Computed values

At the r2SCAN meta-GGA level, a freestanding (111) thin film (t = 4.95 nm) of scandium trialuminide [Pm3̄m] (21 atomic layers, 300 K, current along [10-1]) (remark: not checked against measurements) shows a width-normalized ballistic conductance of 26.1 G₀/nm, a Sharvin conductance per unit area of 0.408 ×10¹⁵ S/m², a ballistic conductance per unit area relative to bulk of 0.715 and a σ/σ_bulk in the constant relaxation time approximation with τ = τ_bulk of 0.521.

At the PBEsol + non-self-consistent spin-orbit coupling on rescaled r2SCAN geometries level, a freestanding (110) thin film (t = 2.34 nm) of tantalum metal [Im3̄m] (10 atomic layers) shows a Fermi-level DOS per atom of 1.36 states/(eV atom).

At the transition-state theory on rev-vdW-DF2//r2SCAN+rVV10 level, the reaction Hf(NMe2)4 → C8H23HfN4* + H* (by C-H scission; Hf(NMe2)4 = tetrakis(dimethylamido)hafnium) at a full inhibitor layer of chlorotrimethylsilane (bound by SiMe3Cl → SiC3H9* + Cl*; 2.0 per nm²), less one molecule per cell, on bare W(110) (1.48 nm² cell, gas at 10 Pa) (remark: not checked against measurements; an unconfirmed saddle; the inhibitors move aside, over an unknown barrier; with estimated vibrations) shows an Arrhenius activation energy E_a with the adsorbed state as initial state, T = 250 °C of 0.38 eV, a log10 of the first-order rate constant for reaction of the adsorbed species, in s⁻¹, at 250 °C of 9.4, a common logarithm of the rate coefficient for the reverse process (per second) at 250 °C of 6.3 and a log10 γ (γ = reaction probability per collision) at 250 °C of 0.0.

According to DFT (PBEsol), polar orthorhombic (Pca21) Hf0.5Zr0.5O2 with La on 6.25% of the cation sites and compensating vacancies on 1.56% of the O sites (clamped to the polar phase's (111) plane at +3% biaxial strain, in its own lowest orientation, one quasi-random Hf15Zr15La2O63 cell) (remark: not checked against measurements) has a shortest lattice parameter of the pseudocubic cell of 5.130 angstrom, a second-longest pseudocubic lattice parameter of 5.144 angstrom and a largest pseudocubic lattice parameter of 5.332 angstrom.

According to r2SCAN+rVV10, lone lead adatom on suspended monolayer graphene with a subnanometre pore of one missing C6 ring, its 6 rim atoms replaced by oxygen (remark: not checked against measurements; the atom falls into the opening, which then holds it; a hop in from further out wasn't calculated; leaving the opening costs more) has a penetration barrier through the sheet from the landing site of 0.00 eV.

According to r2SCAN meta-GGA, silicon dioxide [P3₁21] (α-quartz structure, in shear on (01-11) along [2-1-10], other stresses relaxed) (remark: not checked against measurements; the indices depend on the axes' setting, which may be turned 180° about c from the usual one) has an engineering shear strain γ_m corresponding to the stress maximum of 29.8 %.

At the binary-encounter-Bethe (BEB) theory on Hartree-Fock orbitals with an ωB97M-V threshold level, gaseous TiF(OH) (name: fluoro(hydroxo)titanium) (remark: not checked against measurements; Hartree-Fock's electronic state may differ from DFT's) shows a total EI cross section (50 eV) of 5.40 Å², a total EI cross section (70 eV) of 6.03 Å², a total EI cross section (100 eV) of 6.22 Å², a total EI cross section (200 eV) of 5.45 Å², a total EI cross section (500 eV) of 3.48 Å² and a total EI cross section (1000 eV) of 2.19 Å².

According to HSE06 hybrid DFT, wurtzite GaN with Gd on 33.3% of the cation sites (stress-free, one quasi-random Ga32Gd16N48 cell, single domain) (remark: not checked against measurements) has a C11 of 230 GPa, a C12 of 119 GPa, a C13 of 113 GPa, a C33 of 223 GPa and a C44 of 61 GPa.

At the r2SCAN+rVV10//rev-vdW-DF2 level, acac adsorbed on Co/Si-terminated CoSi(100) precovered with 15.4 Si per nm² (1.56 nm² cell, acac: acetylacetonate) (remark: the same calculation in rev-vdW-DF2 missed its lab check on clean surfaces; the surface itself rearranges; an adsorbed state may be short-lived; the layer is metastable; the slab's lower magnetic state isn't used; the clean surface's cell may differ in width) shows a ΔΔE_ads vs. clean surface (positive = weaker binding) of 0.26 eV.

At the LAK on r2SCAN geometries level, an In atom (neighbours O at 2.04, 2.12, 2.18, 2.25, 2.26 and 2.60 Å; nearest metal In at 3.14 Å; 5.74 Å from the defect) at an O vacancy (charge +1; the missing O was bonded to 1 In and 3 Zn; nearest metals Zn at 1.9 Å, Zn at 2.4 Å, In at 2.4 Å, Zn at 2.5 Å and In at 3.3 Å) in a-In-Zn-O (cation ratio In:Zn = 2:1) (remark: not checked against measurements; a learned potential made the glass; the isotropic part lacks core polarization; this form is never the stable one in HSE06) shows a ¹¹⁵In isotropic hyperfine coupling constant of 47.6 MHz, a ¹¹⁵In hyperfine coupling tensor principal component (smallest in magnitude) of 45.3 MHz, an A_mid(¹¹⁵In) (hyperfine principal value of intermediate magnitude) of 45.6 MHz and a ¹¹⁵In hyperfine interaction along the principal axis of strongest coupling of 51.9 MHz.

According to r2SCAN on r2SCAN+rVV10 geometries, a free-standing (100) film of 6 cation layers cut from antipolar orthorhombic (Pbca) Hf0.5Zr0.5O2 (indexed on a 10.0 × 5.2 × 5.1 Å cell, Hf and Zr in alternate planes, with 4 H2O taken up on each face per 27 Å² cell) (remark: not checked against measurements; some molecules are loosely bound and turn easily; sensitive to the arrangement of H) has an abs(E_vac(top face) − E_vac(bottom face)) of 0.01 eV.

According to HSE06 hybrid DFT, Ni on Si's site in 3C-SiC [F-43m] (net spin 0 μB at charge +2 and 1 μB at charge +1) (remark: such energies were too low in their lab check) has a vertical optical emission energy, conduction band to defect, charge +2 before capture of 1.89 eV and a vertical photoionization energy for hole emission from charge state +2 of 0.34 eV.

At the RPBE level, TaPd2 [Immm] (remark: not checked against measurements) shows a ballistic-limit conductance per cross-sectional area, current crossing the (111) plane of 0.855 ×10¹⁵ S/m² and an average Sharvin conductance per unit area over all plane orientations of 0.760 ×10¹⁵ S/m².

At the r2SCAN + harmonic transition-state theory level, a near-interface oxygen vacancy in the a-Al₂O₃/ZnO(112̄0) stack (5.5 Å into the ZnO from interface 1, total charge +1, reaction: H in the O vacancy → the vacancy + H on a nearby anion) (remark: one path at one site in one model; the products have a lower arrangement; only H's modes are counted; no tunnelling; not checked against measurements) shows a ratio of reverse rate constants for H and D, k_r(H)/k_r(D), at 125 °C of 4.4 and a ratio of reverse rate constants for H and D, k_r(H)/k_r(D), at 400 °C of 2.6.

According to r2SCAN+rVV10, a C atom (bonded to 2 H, C and Al; one of 3 alike) of intact adsorbed AlEt3 on TiN(111) with a complete O monolayer at the would-be N positions and 1/3 ML of H bound to O (coverage 1.08 per nm²) (remark: an idealized termination) has a bonded C–H distance of 1.10 angstrom, a bond length d(C-C) of 1.54 angstrom, a bonded C–Al distance of 2.01 angstrom and a z coordinate relative to the highest non-hydrogen atom of the slab without adsorbate of 2.7 angstrom.

At the r2SCAN meta-GGA level, amorphous Ta₃₆Si₁₄N₅₀ with one added Si atom (relaxed from the largest voids, mean over sites) (remark: this method missed its lab check; a learned potential made the glass; some hops don't start from their lowest state; the glass settled further at some sites; single hops understate the barrier to diffusion) shows a migration barrier of the lowest-energy single hop, relative to its starting site of 1.20 eV and an E_sol at the saddle point of the easiest hop, referenced to bulk Si of 1.91 eV.